Simulation summary

DFT-r2SCAN gives rhombohedral MgSnPb3Te5 in R3m, no. 160 (-1% [11-20] uniaxial strain) an electron effective mass of 0.16 m₀.

rev-vdW-DF2 gives hexagonal Sb2Si3S9 in P63/m, no. 176 (biaxial ε∥ = +1%, (0001) plane) an electron effective mass of 0.84 m₀.